DFT results

1. (010) BiAg6F12 surface (No. 2), top layer half a plane of F, then Ag, half a plane of F and Ag: r2SCAN meta-GGA outward displacement of the outermost F atoms relative to the slab centre -0.19 Å